First-principles data

r²SCAN gives Al–vacancy pair on the Ir sublattice in intermetallic IrAl (Pm-3m) (remark: not checked against measurements) a migration volume ΔVm of 5.1 Å3, a Vineyard attempt frequency of 2.1 THz and an imaginary mode frequency at the transition state (absolute value) of 2.5 THz.
r²SCAN predicts that a vacant Al site in intermetallic Al3Zr (I4/mmm) (D023 structure) (remark: not checked against measurements) has a migration volume in the basal plane of -0.3 Å3, an in-plane attempt frequency ν* (Vineyard), basal plane of 13 THz and an unstable-mode frequency (magnitude) at the saddle point for a jump in the ab plane of 3.8 THz.